Computed values

AgCuTa2O6 (R32), +1% uniaxial strain along [0001] by r2SCAN meta-GGA (remark: doubtful: it includes the strain energy of another functional's geometry) => strain energy 1.207 meV per atom
LuGaYN3 (Imm2), at 9 GPa by GGA-PBE => distance from Y to its farthest first-shell neighbor 2.387 Å, ΔV/V0 -4.749 %
Zr4Al3C6 (P63/mmc), +3.6% shear strain between [0001] and [11-20] by GGA-PBEsol => electronic DOS in a window of about ±0.4 eV centered on the Fermi energy 0.098 states/eV per atom, strain energy 8.718 meV per atom, shear stress component 6.400 GPa
ScTaGa2As2 (F222), +1% biaxial strain in the (100) plane by GGA-PBEsol => lattice parameter a 5.055 Å, unit cell dimension b 8.841 Å, c lattice constant 9.055 Å, theoretical density 8.456 g/cc, mean nearest-neighbour distance 2.686 Å, shortest center-to-vertex distance in the Ta coordination polyhedron 2.715 Å
lithium zinc thiophosphate (I-4) by PET-OMat-S (machine-learned potential) (remark: without LO-TO splitting) => highest-frequency Γ mode without LO–TO splitting 525 cm⁻¹
D022 VNi3 by GGA-PBE => electronic DOS in a window of about ±0.2 eV centered on the Fermi energy 0.662 states/eV per atom, mean carrier speed at the Fermi energy 2.740 10⁵ m/s
Bi2FeAlO6 (R3) by MACE-MPA-0 (machine-learned potential) (remark: not the ground state) => elastic tensor component C44 41.15 GPa, Poisson's ratio νH in the Hill approximation 0.300, polycrystalline longitudinal elastic wave velocity vl 4.591 km s⁻¹, shear sound speed (polycrystalline) 2.456 km s⁻¹, Debye temperature derived from elastic moduli 353.2 K
YScInN3 (P3m1), -3% uniaxial strain along [0001] by PET-OMAD-S (machine-learned potential) => V/N 12.4 Å3/atom